Computed values

According to ωB97M(2)//PBE0-D3(BJ), the gas-phase reaction AlMe2Cl(OMe2) → AlMe2Cl + Me2O (remark: this method missed its lab check) has a reaction enthalpy for bond cleavage at 298 K of 100.6 kJ/mol.
According to HSE06 on r²SCAN geometries, an H atom (of a hydroxyl; nearest O at 0.974 and 2.10 Å; its O has Zn at 2.16 Å (which has 4 O), In at 2.25 Å (5 O), Zn at 2.26 Å (5 O)) at interstitial H (charge +1; as a hydroxyl; nearest metals Zn at 2.2 Å, Zn at 2.3 Å, In at 2.7 Å, In at 2.8 Å and Zn at 2.9 Å) in non-crystalline In-Zn oxide of metal composition In:Zn = 1:3 (remark: such values missed their lab check, which had only other elements; a learned potential made the glass) has a NQCC C_Q for ²H of 0.274 MHz and an electric-field-gradient (EFG) asymmetry η of 0.06.
At the DD-PBE0 on HSE06 geometries level, the Pt interstitial in low quartz (silicon(IV) oxide) (charge +1, spin 1/2, about C2 symmetry, nucleus: O with 2 Si at 1.61 to 1.63 Å, 2.67 Å from the atom with the most spin, mean of 2 alike) shows a ¹⁷O hyperfine coupling (A_xx + A_yy + A_zz)/3 of -20.7 MHz, an axial component of the ¹⁷O hyperfine tensor, (A∥ − A_iso)/2 of -2.76 MHz, an e²qQ/h for ¹⁷O of -5.70 MHz and a Voronoi spin population of the atom of 0.020 electrons.
According to r²SCAN-D4//PBE0-D3(BJ), the gas-phase reaction SnH3F → SnH2 + HF (remark: not checked against measurements) has a reaction enthalpy ΔH_r at T = 298 K of 146.1 kJ/mol.
According to rev-vdW-DF2, lone Al atom on a substrate-free pristine 1H-NbS2 single layer (remark: not checked against measurements) has a barrier to cross the sheet from its landing position of 2.92 eV.
According to harmonic transition-state theory on RPBE//rev-vdW-DF2, the reaction SiBr4* → SiBr3* + Br* on Si-terminated ZrSi2(021) (axes c < a < b) has a log10 of the backward rate constant in site⁻¹ s⁻¹ at 300 °C and unit coverages of -2.0 and a log10 of the reaction probability per incident gas molecule at 300 °C of -9.8.
At the HSE06 on r²SCAN geometries level, an In atom (bonded to 4 O and 1 H; to 5 O without the defect; 1.87 Å from the defect) at an O vacancy holding one H (charge +1; as H on metal; the missing O was bonded to 2 In and 2 Zn; nearest metals Zn at 1.9 Å, In at 2.0 Å, In at 2.4 Å, Zn at 2.5 Å and Zn at 3.8 Å) in amorphous InGaZnO4 (remark: such values missed their lab check, which had only other elements; a learned potential made the glass) shows a ¹¹⁵In nuclear quadrupole coupling constant (C_Q) of 301 MHz.
According to harmonic transition-state theory on rev-vdW-DF2, the reaction RuH(PF3)2* → RuH(PF3)* + PF3* on Ru/Si-terminated CsCl-type RuSi(110) (remark: this method missed its lab check on barriers) has a log₁₀ of the forward rate constant k_f (s⁻¹) at 200 °C of 2.3, a log₁₀ of the forward rate constant k_f (s⁻¹) at 300 °C of 4.1, a log₁₀ of the forward rate constant k_f (s⁻¹) at 400 °C of 5.4 and a log10 of the backward rate constant in site⁻¹ s⁻¹ at 300 °C and unit coverages of 4.7.
At the transition-state theory on rev-vdW-DF2//r²SCAN+rVV10 level, the reaction benzaldehyde → C7H5O* + H* (by C-H scission) on clean (111) surface of copper (A = 0.88 nm², P = 10 Pa) (remark: this method missed its lab check on sticking probabilities; assumes that the H is carried off) shows a log10(r_net / s⁻¹) per site at 150 °C, competing reactions neglected of -2.9, a log10(r_net / s⁻¹) per site at 250 °C, competing reactions neglected of -2.3, a log10(r_net / s⁻¹) per site at 350 °C, competing reactions neglected of -1.9 and a log10(r_net / s⁻¹) per site at 450 °C, competing reactions neglected of -1.5.
At the r²SCAN level, the Σ11 (332)[1-10] symmetric tilt grain boundary in diamond-cubic C shows a distance from the center of the largest interstitial hole to the nearest nucleus of 1.81 Å.
At the RPBE//rev-vdW-DF2 level, SiF* on Si-terminated C54-TiSi2(111) (remark: the same calculation in rev-vdW-DF2 missed its lab check) shows an energy of formation from HF(g), SiH4(g) and H2(g) of -0.70 eV.
According to r²SCAN ΔSCF on r²SCAN+rVV10 geometries, a surface Si atom (bonded to 4 Ni and Si, and to Zn of the adsorbate; 0.1 Å above the adsorbate-free surface's top heavy atom; one of 2 alike) beside intact adsorbed ZnMe2 on clean NiSi(010) (Pnma setting, b the shortest axis) (θ = 0.89 nm⁻²) (remark: its lab check passed, but had no case like this; the thin slab distorts; the surface is metastable, as it has a lower form; at best metastable, as a reacted form is lower) has a Si 2p3/2 core-level binding energy relative to E_F (calibrated against one experimental peak) of 98.94 eV, a Si 2p3/2 chemical shift referenced to the substrate's own Si 2p3/2 line of -0.63 eV, a Si 2p3/2 XPS shift due to initial-state effects, measured from the substrate's own peak of -0.34 eV and a Si 2p3/2 XPS shift due to final-state effects, measured from the substrate's own peak of -0.29 eV.
According to r²SCAN+rVV10, initially bare rutile TiO2(110), after replacing 1.7 O per nm² by 2 F each (1.15 nm² cell) (remark: a rebuilt layer, which a real surface needn't reach; sensitive to the slab's thickness) has an E_VBM − E_vac for the upper half of the slab of -8.34 eV and a lowest unoccupied eigenvalue of the upper half of the slab, aligned to the vacuum level of -5.78 eV.
At the harmonic transition-state theory on rev-vdW-DF2 level, cyclo[CH(CH3)CH2CH2CH2CH2]* + * → cyclo[C(CH3)CH2CH2CH2CH2]* + H* over Pt(111) (remark: this method missed its lab check on barriers) shows a log₁₀ of the forward rate constant k_f (s⁻¹) at 200 °C of 5.0, a log₁₀ of the forward rate constant k_f (s⁻¹) at 300 °C of 6.3, a log₁₀ of the forward rate constant k_f (s⁻¹) at 400 °C of 7.2, a log10 of the backward rate constant in site⁻¹ s⁻¹ at 300 °C and unit coverages of 5.8 and a log10 of the reaction probability per incident gas molecule at 300 °C of -3.5.
At the rev-vdW-DF2 level, Br atom transfer from adsorbed SiBrCH3 to the Si-terminated NbSi2(10-12) surface, leaving SiCH3* (remark: not checked against measurements) shows an energy of reaction with all species adsorbed separately of -0.96 eV.
At the r²SCAN level, Ru-site P at the [1-10] symmetric tilt Σ3 (111) grain boundary in CsCl-type RuAl (most stable solute configuration, Γ = 1/0.62 atoms/nm²) shows a d_min(P-Ru) at the P solute of 2.29 Å, a d_min(P-Al) at the P solute of 2.50 Å, a net atomic charge of the P solute (Bader) of -1.15 e and a Voronoi atomic volume of segregated P of 13.3 Å³.
According to r²SCAN+rVV10, the tetragonal (P42/nmc) phase of Hf0.25Zr0.75O2 doped with Gd on 12.5% of cation sites, with 3.12% of the O sites vacant for charge compensation (fully relaxed, single Zr21Hf7Gd4O62 SQS) (remark: the tetragonal cell is distorted, and is tetragonal only on average) has an average volume per cation of 34.01 Å³.
At the optB88-vdW//rev-vdW-DF2 level, adsorbed CH3CH2CH2C on Ru(0001) (remark: the same calculation in rev-vdW-DF2 missed its lab check) shows an energy of formation from CH4(g) and H2(g) of 1.90 eV.
At the optB88-vdW//rev-vdW-DF2 level, H2 adsorbed on Si/Ti-terminated Ti5Si3(0001) (remark: the same calculation in rev-vdW-DF2 missed its lab check; the program warned about an electronic state) shows an E_ads (negative if bound) of -0.36 eV.
According to PBE0-D3(BJ)/SMD//B3LYP-D4, rupture of the Si–O bond of Si(OSiH3)F2-OSiH3 (a molecular model of SiO2) by F⁻-assisted water attack in aqueous medium (with 3 extra explicit water molecules and 1 M etchant, via an associative route) (remark: this method missed its lab check) has a relative free energy of the product complex (PC) at 25 °C, with the sum of the isolated reactants set to zero of 20.7 kJ/mol.
According to r²SCAN, layered hexagonal (held flat) AlN with B on 25% of the cation sites (stress-free, one quasi-random Al36B12N48 cell) (remark: not checked against measurements) has a lattice parameter a of 3.042 Å and a cell length c of 4.727 Å.
According to r²SCAN, substitutional Ta on the Si site in 4H-carborundum [P63mc, no. 186] (k configuration on the Si sublattice, M(q = 0) = 1 μ_B, M(q = -1) = 2 μ_B) (remark: one charge would lose its carrier to a band; this method missed its lab check) has a transition level ε(0/-1) measured from the VBM of 2.71 eV and a transition level ε(0/-1) measured down from the CBM of -0.11 eV.
According to ωB97M-V//ωB97X-D3(BJ), gas-phase silyl group transfer between SiHCl3 and SiH2Cl2 producing SiHCl2SiHCl2 and HCl has an Eckart tunneling correction factor for the highest transition state at 100 °C of 2.2, an Eckart tunneling correction factor for the highest transition state at 200 °C of 1.6, an Eckart tunneling correction factor for the highest transition state at 300 °C of 1.4 and an Eckart tunneling correction factor for the highest transition state at 400 °C of 1.2.
According to r²SCAN+rVV10, Zn/Sn co-substituted wurtzite AlN with cation-site fractions of 12.5% Zn and 12.5% Sn (fully relaxed, single Al36Zn6Sn6N48 SQS) has a √(C_33^D/ρ) of 9.25 km s⁻¹.
According to ωB97M(2)//PBE0-D3(BJ), the gas-phase reaction Nb(NEt2)5 → Nb(NEt2)4 + NEt2 (remark: not checked against measurements) has a reaction enthalpy for bond cleavage at 298 K of 215.8 kJ/mol.
According to r²SCAN, a Zn atom (bonded to 3 O; to 4 O without the defect; 2.71 Å from the defect) at interstitial H (charge -1; as a hydroxyl; nearest metals In at 2.5 Å, In at 2.7 Å, Zn at 2.7 Å, In at 2.8 Å and Ga at 3.0 Å) in amorphous In-Ga-Zn-O (In:Ga:Zn = 2:1:1) (remark: not checked against measurements; a learned potential made the glass; metals trap two of the electrons, and in HSE06 such forms are almost never as stable as charge +1; includes a lasting rearrangement of the glass; without the cell's charged background, about 0.2 eV higher per unit of positive charge; with the core hole its sign may differ) has an initial-state chemical shift of the Zn 1s binding energy from its mean in the defect-free film of 1.26 eV and an initial-state contribution to the Zn 1s binding energy shift, referenced to the same atom with no defect present of 1.26 eV.
According to HSE06, interstitial C in diamond cubic Si [Fd-3m] (charge -1, spin 1/2, about Cs symmetry, nucleus: Si with 4 Si at 2.37 to 2.44 Å, 3.36 Å from the atom with the most spin) has a Voronoi spin population of the atom of 0.040 electrons, a site-projected net spin of s character (PAW sphere) of 0.006 electrons, a site-projected net spin of p character (PAW sphere) of -0.002 electrons and a d-projected spin magnetization within the atom's PAW sphere of 0.005 electrons.
At the rev-vdW-DF2 level, the reaction 11 Al(C2H5)3(g) + [RuCl4]2(g) → Ru2Al3(s) + 8 Al(C2H5)2Cl(g) + 17/2 C2H4(g) + 17/2 C2H6(g) (remark: this method missed its lab check, putting depositions too far uphill) shows an E_elec(products) − E_elec(reactants) of -14.67 eV, a free energy change of the reaction at 200 °C, 1 bar of each gas of -22.94 eV, a free energy change of the reaction at 300 °C, 1 bar of each gas of -24.58 eV and a free energy change of the reaction at 400 °C, 1 bar of each gas of -26.16 eV.
At the PBEsol level, Al at a Co site of the [001] Σ5 (310) symmetric tilt grain boundary in C1 (CaF2-type) CoSi2 (solute concentration at the boundary of 1 atom/0.89 nm²) (remark: not checked against measurements; the fracture surfaces are metastable) shows a Rice-Wang change in work of separation per solute atom, solute at its most stable site on either fracture surface (negative if embrittling) of -0.70 eV.
At the RPBE//rev-vdW-DF2 level, Mo(CH2CHCH2)Cp(CO)2 adsorbed on Mo(110) (remark: the same calculation in rev-vdW-DF2 missed its lab check) shows an E_ads (negative if bound) of -2.33 eV and an E_f (vs. Mo(s), CH4(g), H2O(g), H2(g)) of 11.39 eV.
At the r²SCAN-D4/SMD//B3LYP-D4 level, HF-induced Ge-H cleavage in GeH(GeH3)2-H (Ge cluster model, aqueous) (2 extra explicit H2O, [etchant] = 1 M, direct route, no adduct) (remark: this method missed its lab check; ωB97M-V's barriers for Ge and SiGe are far above those from measured etch rates) shows a Δ‡G at 25 °C (greatest increase from the reactants or any preceding local minimum) of 136.1 kJ/mol and a log10 of the Eyring rate constant per bond (s⁻¹) at 25 °C and 1 M etchant of -11.0.
According to HSE06 on r²SCAN+rVV10 geometries, antipolar orthorhombic (Pbca) ZrO2 with Y on 6.25% of the cation sites and Nb on 6.25% of the cation sites (clamped to the polar phase's (001) plane at 0% biaxial strain, in its own lowest orientation, one quasi-random Zr28Y2Nb2O64 cell) (remark: not checked against measurements) has a calculated energy gap (counting any defect levels) of 4.72 eV.